| crystal | space group | method | mixing enthalpy with respect to P63/m Si3N4 and P63/m Sn3N4 [meV per atom] |
|---|---|---|---|
| ordered Sn2.5Si0.5N4 | #6 | PBEsol | 67.40 |